Relaxed structures from a DFT study of interstitial O next to interstitial O in Ga2O3 (C2/m); at a 3-fold site of O

They can include metastable forms, forms that only their symmetry keeps from distorting, and reference structures, such as a clean host or a free molecule. Many lattices were held, and may come from another functional. Learned potentials proposed many of the starting structures, and made any amorphous part.

A supercell with the defect (32 Ga and 50 O atoms), relaxed in r2SCAN:
82
Lattice="-7.5171 -1.5199 5.6388 -6.1283 7.5996 -0.0022 -4.7395 -7.5996 -5.6432" pbc="T T T"
O -8.83 -3.063 -5.273
Ga -6.917 -6.087 -4.62
Ga -6.885 -3.097 -4.645
O -4.971 -6.113 -4.232
O -11.112 -1.487 -4.236
Ga -10.054 -0.005 -4.064
Ga -10.141 -3.023 -3.956
O -7.282 -7.592 -3.477
O -7.279 -4.581 -3.462
O -7.123 -1.588 -3.54
O -8.815 2.811 -2.68
O -8.744 0.002 -2.637
O -9.658 -6.08 -2.288
O -9.675 -3.007 -2.181
O -3.593 -1.501 -2.16
O -10.043 0.039 -1.944
O -10.071 3.047 -1.947
Ga -7.073 1.526 -1.768
Ga -6.823 -4.515 -1.698
Ga -12.946 -3.069 -1.699
Ga -6.951 -1.453 -1.718
Ga -12.938 -0.011 -1.726
O -11.935 -4.576 -1.392
O -11.983 -1.545 -1.377
O -5.943 0.054 -1.381
O -5.939 2.994 -1.375
O -5.912 -2.96 -1.333
O -12.046 1.533 -1.313
Ga -9.995 -7.612 -1.139
Ga -10.017 -4.585 -1.106
Ga -4.018 0.04 -1.036
Ga -4.027 -2.911 -0.907
Ga -10.145 -1.607 -0.879
Ga -10.25 1.547 -0.676
O -14.265 -0.032 -0.457
O -8.157 -4.531 -0.401
O -14.272 -3.101 -0.412
O -2.037 0.011 -0.355
O -8.213 4.585 -0.364
O -8.237 -1.489 -0.335
O -8.283 1.542 -0.305
O -10.142 -6.107 0.212
O -16.284 -1.538 0.246
O -10.226 -3.095 0.386
O -4.116 -1.44 0.377
O -4.108 1.529 0.353
O -10.296 -0.012 0.517
O -10.269 3.128 0.502
Ga -14.376 -1.566 0.933
Ga -14.39 1.547 0.939
Ga -8.321 -3.011 1.029
Ga -8.289 6.109 1.019
Ga -8.38 0.016 1.097
Ga -8.336 3.069 1.063
O -12.488 -1.593 1.303
O -12.506 1.568 1.323
O -12.472 -4.651 1.379
O -6.435 -2.987 1.374
O -6.472 0.031 1.374
O -6.436 3.084 1.379
Ga -11.443 -6.142 1.52
Ga -5.467 1.546 1.615
Ga -11.549 -3.101 1.709
Ga -5.463 -1.471 1.656
Ga -11.698 -0.014 1.759
Ga -11.624 3.095 1.761
O -14.48 -0.007 2.031
O -8.587 -4.525 2.136
O -8.71 -1.519 2.224
O -8.699 1.552 2.233
O -8.669 4.603 2.182
O -11.062 6.048 3.389
O -11.12 0.014 3.478
O -11.111 3.014 3.493
Ga -14.404 3.014 3.941
Ga -8.216 -1.537 3.985
Ga -8.203 1.501 3.988
O -7.198 -0.019 4.265
O -13.373 4.528 4.279
Ga -11.54 1.51 4.634
Ga -11.45 4.548 4.592
O -9.538 1.49 5.288

A supercell with the defect (32 Ga and 50 O atoms), relaxed in HSE06:
82
Lattice="-7.5171 -1.5199 5.6388 -6.1283 7.5996 -0.0022 -4.7395 -7.5996 -5.6432" pbc="T T T"
O -8.827 -3.069 -5.267
Ga -6.912 -6.085 -4.614
Ga -6.89 -3.09 -4.635
O -4.965 -6.098 -4.243
O -11.101 -1.484 -4.243
Ga -10.064 0.006 -4.136
Ga -10.145 -3.023 -3.963
O -7.241 -7.592 -3.467
O -7.252 -4.58 -3.456
O -7.147 -1.58 -3.528
O -8.863 0.057 -2.684
O -8.899 2.945 -2.701
O -9.673 -6.09 -2.305
O -9.7 -3.023 -2.188
O -3.607 -1.503 -2.159
O -10.06 0.022 -1.9
O -10.078 3.046 -1.902
Ga -7.034 1.529 -1.765
Ga -6.806 -4.517 -1.692
Ga -12.936 -3.075 -1.687
Ga -6.93 -1.459 -1.716
Ga -12.91 -0.013 -1.714
O -11.934 -4.584 -1.383
O -5.936 0.05 -1.385
O -5.935 3.003 -1.376
O -5.914 -2.958 -1.325
O -11.987 -1.556 -1.348
O -12.048 1.536 -1.285
Ga -9.981 -7.619 -1.16
Ga -10.009 -4.599 -1.123
Ga -4.005 0.036 -1.035
Ga -4.026 -2.912 -0.904
Ga -10.136 -1.625 -0.887
Ga -10.238 1.538 -0.67
O -14.257 -0.037 -0.463
O -8.157 -4.537 -0.413
O -14.27 -3.103 -0.411
O -8.23 -1.492 -0.354
O -2.029 0.01 -0.359
O -8.209 4.589 -0.365
O -8.265 1.546 -0.329
O -10.132 -6.112 0.194
O -16.274 -1.544 0.216
O -10.218 -3.089 0.398
O -4.109 -1.446 0.383
O -4.101 1.525 0.358
O -10.276 -0.005 0.541
O -10.259 3.109 0.53
Ga -14.376 -1.564 0.943
Ga -14.384 1.534 0.94
Ga -8.312 -3.021 1.027
Ga -8.281 6.107 1.027
Ga -8.366 0.01 1.092
Ga -8.328 3.067 1.066
O -12.491 -1.586 1.333
O -12.509 1.547 1.344
O -12.474 -4.636 1.381
O -6.425 -3.001 1.365
O -6.458 0.022 1.357
O -6.424 3.081 1.369
Ga -11.448 -6.124 1.469
Ga -5.468 -1.483 1.643
Ga -5.471 1.541 1.602
Ga -11.547 -3.095 1.71
Ga -11.675 -0.019 1.763
Ga -11.631 3.077 1.759
O -14.528 -0.012 2.039
O -8.548 -4.535 2.133
O -8.676 -1.525 2.219
O -8.655 1.545 2.231
O -8.631 4.6 2.191
O -11.072 6.043 3.37
O -11.132 0.013 3.487
O -11.129 3.011 3.491
Ga -14.403 3.016 3.94
Ga -8.209 -1.539 3.983
Ga -8.195 1.496 3.989
O -7.197 -0.023 4.265
O -13.375 4.527 4.277
Ga -11.533 1.511 4.638
Ga -11.445 4.546 4.576
O -9.531 1.493 5.285

A supercell with the defect (32 Ga and 50 O atoms), relaxed in PBEsol:
82
Lattice="-7.5171 -1.5199 5.6388 -6.1283 7.5996 -0.0022 -4.7395 -7.5996 -5.6432" pbc="T T T"
O -8.829 -3.065 -5.276
Ga -6.911 -6.088 -4.619
Ga -6.883 -3.098 -4.642
O -4.966 -6.108 -4.229
O -11.104 -1.484 -4.233
Ga -10.051 0.001 -4.091
Ga -10.138 -3.022 -3.956
O -7.281 -7.593 -3.477
O -7.284 -4.582 -3.464
O -7.144 -1.586 -3.54
O -8.776 0.034 -2.652
O -8.839 2.858 -2.686
O -9.645 -6.084 -2.298
O -9.667 -3.01 -2.183
O -3.58 -1.502 -2.158
O -10.047 0.034 -1.924
O -10.073 3.043 -1.925
Ga -7.071 1.526 -1.771
Ga -6.815 -4.514 -1.703
Ga -12.941 -3.071 -1.699
Ga -6.947 -1.453 -1.721
Ga -12.928 -0.011 -1.729
O -11.932 -4.579 -1.388
O -11.985 -1.548 -1.37
O -5.944 0.055 -1.385
O -5.941 2.994 -1.377
O -5.913 -2.958 -1.334
O -12.048 1.535 -1.308
Ga -9.987 -7.616 -1.155
Ga -10.011 -4.588 -1.119
Ga -4.017 0.038 -1.04
Ga -4.027 -2.911 -0.906
Ga -10.143 -1.613 -0.879
Ga -10.251 1.543 -0.662
O -14.259 -0.035 -0.46
O -8.153 -4.531 -0.406
O -14.268 -3.105 -0.411
O -2.031 0.011 -0.355
O -8.208 4.586 -0.361
O -8.233 -1.487 -0.338
O -8.277 1.544 -0.307
O -10.135 -6.11 0.196
O -16.278 -1.54 0.228
O -10.223 -3.097 0.387
O -4.113 -1.439 0.375
O -4.106 1.526 0.35
O -10.293 -0.014 0.529
O -10.267 3.126 0.516
Ga -14.374 -1.568 0.932
Ga -14.384 1.544 0.933
Ga -8.316 -3.013 1.028
Ga -8.281 6.109 1.02
Ga -8.375 0.014 1.1
Ga -8.33 3.069 1.066
O -12.488 -1.595 1.312
O -12.504 1.561 1.326
O -12.47 -4.649 1.388
O -6.431 -2.992 1.372
O -6.466 0.028 1.37
O -6.428 3.084 1.379
Ga -11.438 -6.138 1.496
Ga -5.466 1.545 1.61
Ga -11.545 -3.101 1.713
Ga -5.463 -1.475 1.652
Ga -11.697 -0.018 1.767
Ga -11.628 3.089 1.767
O -14.494 -0.009 2.028
O -8.58 -4.53 2.13
O -8.709 -1.522 2.222
O -8.693 1.551 2.233
O -8.665 4.604 2.183
O -11.048 6.043 3.38
O -11.111 0.014 3.482
O -11.102 3.009 3.495
Ga -14.405 3.012 3.936
Ga -8.211 -1.539 3.982
Ga -8.197 1.499 3.987
O -7.195 -0.022 4.265
O -13.373 4.525 4.277
Ga -11.543 1.508 4.634
Ga -11.449 4.544 4.583
O -9.532 1.489 5.289

A supercell with the defect (32 Ga and 50 O atoms), relaxed in RPBE:
82
Lattice="-7.5171 -1.5199 5.6388 -6.1283 7.5996 -0.0022 -4.7395 -7.5996 -5.6432" pbc="T T T"
O -8.837 -3.06 -5.287
Ga -6.928 -6.092 -4.615
Ga -6.886 -3.106 -4.645
O -4.983 -6.12 -4.226
O -11.119 -1.493 -4.229
Ga -10.058 -0.01 -4.051
Ga -10.129 -3.023 -3.951
O -7.344 -7.597 -3.478
O -7.337 -4.583 -3.464
O -7.138 -1.6 -3.541
O -8.773 2.776 -2.678
O -8.683 0.01 -2.615
O -9.603 -6.076 -2.295
O -9.61 -2.992 -2.188
O -3.536 -1.507 -2.168
O -10.02 0.048 -1.968
O -10.057 3.042 -1.975
Ga -7.088 1.519 -1.759
Ga -6.829 -4.511 -1.712
Ga -12.95 -3.071 -1.71
Ga -6.964 -1.452 -1.717
Ga -12.951 -0.014 -1.74
O -11.924 -4.575 -1.407
O -11.976 -1.545 -1.414
O -5.938 0.05 -1.374
O -12.044 1.531 -1.351
O -5.934 2.991 -1.373
O -5.909 -2.96 -1.342
Ga -9.986 -7.609 -1.148
Ga -10.004 -4.577 -1.119
Ga -4.013 0.038 -1.054
Ga -4.023 -2.911 -0.918
Ga -10.148 -1.603 -0.875
Ga -10.265 1.549 -0.666
O -8.145 -4.524 -0.394
O -14.263 -3.105 -0.41
O -14.255 -0.032 -0.448
O -2.031 0.01 -0.351
O -8.202 4.582 -0.358
O -8.232 -1.481 -0.315
O -8.283 1.542 -0.282
O -10.146 -6.109 0.209
O -16.29 -1.533 0.254
O -4.118 1.528 0.34
O -10.233 -3.109 0.371
O -4.126 -1.434 0.366
O -10.322 -0.022 0.507
O -10.28 3.145 0.485
Ga -14.376 -1.574 0.937
Ga -14.39 1.556 0.941
Ga -8.326 -3.003 1.038
Ga -8.297 6.105 1.022
Ga -8.4 0.019 1.119
Ga -8.342 3.07 1.072
O -12.478 -1.612 1.278
O -12.494 1.59 1.297
O -12.474 -4.661 1.384
O -6.44 -2.975 1.391
O -6.484 0.038 1.401
O -6.44 3.088 1.399
Ga -11.444 -6.154 1.523
Ga -5.461 1.55 1.618
Ga -11.54 -3.114 1.713
Ga -5.457 -1.459 1.664
Ga -11.737 -0.015 1.766
Ga -11.615 3.11 1.77
O -14.415 -0.005 2.038
O -8.626 -4.518 2.14
O -8.77 -1.519 2.236
O -8.762 1.558 2.246
O -8.73 4.603 2.184
O -11.009 6.048 3.388
O -11.079 0.013 3.461
O -11.055 3.013 3.487
Ga -14.402 3.012 3.939
Ga -8.217 -1.538 3.983
Ga -8.202 1.501 3.983
O -7.19 -0.02 4.257
O -13.363 4.528 4.271
Ga -11.535 1.507 4.62
Ga -11.443 4.547 4.586
O -9.53 1.484 5.29
